Computed values

I-copper tungsten selenide by r2SCAN+rVV10 and r2SCAN -> electron Fröhlich coupling constant 0.161, binding energy of the electron polaron 4.5 meV, electron polaron effective mass 1.3 mₑ, hole Fröhlich parameter α$_{h}$ 0.122, hole polaron stabilization energy 3.4 meV, m* (hole polaron) 0.81 mₑ